Calculated properties

Within harmonic transition-state theory on r²SCAN+rVV10//rev-vdW-DF2, the dissociation step *Mo(C6H6)2 → *Mo(C6H6) + *C6H6 on O/Mo(110) with 11.4 O atoms per nm² already on the surface (1.75 nm² of surface per periodic cell) (remark: the same calculation in rev-vdW-DF2 missed its lab check on clean surfaces' barriers; the layer has a lower arrangement that the search missed; the path may rise further; only an estimate, as no saddle converged) is found to have a log10 of the reaction probability per collision from the gas (300 °C, if the layer doesn't block it) of 0.0.